Computed values

a-HfAl2O5, reaction Al-O + HF → Al-F + H-O of one molecule with one Al-O bond, at one 1.8 Å bond picked for a low transition state, with the attacked Al bonded to 4 O, and the leaving O to 3 Al at angles of 120° and 131° to the bond, in the product by r2SCAN+rVV10 (remark: a learned potential made the glass; other bonds change too; the molecule falls apart with no barrier) => distance from the attacked Al to the leaving O 3.07 Å, distance from the attacked Al to the molecule's F 1.92 Å, distance from the molecule's F to the transferred H 2.34 Å, distance from the leaving O to the transferred H 0.99 Å
a-Al2O3, reaction Al-O + NH3 → Al-NH2 + H-O of one molecule with one Al-O bond, at one 1.88 Å bond picked for a low transition state, with the attacked Al bonded to 5 O, and the leaving O to 3 Al at angles of 94° and 131° to the bond, in the product by r2SCAN+rVV10 (remark: a learned potential made the glass; other bonds change too; the attacked bond doesn't fully break) => distance from the attacked Al to the leaving O 2.36 Å, distance from the attacked Al to the molecule's N 1.99 Å, distance from the molecule's N to the transferred H 2.49 Å, distance from the leaving O to the transferred H 0.98 Å
a-Zr2Al2O7, reaction Al-O + H2O → Al-OH + H-O of one molecule with one Al-O bond, at one 1.81 Å bond picked for a low transition state, with the attacked Al bonded to 5 O, and the leaving O to 1 Al and 2 Zr at angles of 101° and 125° to the bond, in the product by r2SCAN+rVV10 (remark: a learned potential made the glass; other bonds change too; the attacked bond doesn't fully break) => distance from the attacked Al to the leaving O 1.94 Å, distance from the attacked Al to the molecule's O 1.93 Å, distance from the molecule's O to the transferred H 1.90 Å, distance from the leaving O to the transferred H 0.98 Å